Computed values

HISS gives a neutral Al-on-Ir antisite in Ir2RhAl3 (P4/mmm) (24-atom supercell) a mean density of states in a window of roughly ±0.4 eV centred on EF of 0.192 states/eV per atom. OFR2 predicts that a neutral Ta-on-Mo antisite in Ta3Mo (Fm-3m) (32-atom cell) has a mean density of states in a window of roughly ±0.4 eV centred on EF of 1.110 states/eV per atom. PBEsol predicts that a Rh substitutional on Ir in CrIr3 (Pm-3m) (on 1 of 24 sublattice sites) has a mean density of states in a window of roughly ±0.4 eV centred on EF of 0.765 states/eV per atom, an electron spin polarization in an energy window around EF of 36.03 %, a cell spin magnetic moment of 9.575 μB and a largest local spin magnetic moment μ_spin of 1.646 μB. r²SCAN predicts that a Lu substitutional on Au in A15 V3Au (on 1 of 8 sublattice sites) has a mean density of states in a window of roughly ±0.4 eV centred on EF of 1.286 states/eV per atom. r2SCAN+D3(BJ) gives a neutral Nb-on-Rh antisite in Nb6RhAu (Pm-3) (32-atom supercell) a mean density of states in a window of roughly ±0.4 eV centred on EF of 0.874 states/eV per atom. HSE06 predicts that Fe5B2Si (Fmmm) has a mean density of states in a window of roughly ±0.4 eV centred on EF of 0.272 states/eV per atom, an electron spin polarization in an energy window around EF of -28.19 % and a largest local spin magnetic moment μ_spin of 2.922 μB. HSE06 gives a Ta substitutional on Nb (site 2 of 6) in Nb6WCN6 (P3m1) (16.7% Ta doping) a mean density of states in a window of roughly ±0.4 eV centred on EF of 0.079 states/eV per atom. LDA gives a W substitutional on Pd in TaPd (P4/nmm) (12.5% W doping) a mean density of states in a window of roughly ±0.4 eV centred on EF of 0.685 states/eV per atom. rSCAN gives W4Ge3Si5 (Amm2) a mean density of states in a window of roughly ±0.4 eV centred on EF of 0.144 states/eV per atom. HSE06 predicts that Ba substituting for Sr (site 1 of 3) in Sr7Au3 (P63mc) (3.57% Ba) has a mean density of states in a window of roughly ±0.4 eV centred on EF of 0.661 states/eV per atom. PBEsol predicts that TbRuGa3 (Pm-3m) has a mean density of states in a window of roughly ±0.4 eV centred on EF of 1.225 states/eV per atom, an electron spin polarization in an energy window around EF of -68.00 % and a largest local spin magnetic moment μ_spin of 5.904 μB. HSE06 gives Nb2CrRuN2 (P4mm) a mean density of states in a window of roughly ±0.4 eV centred on EF of 0.332 states/eV per atom.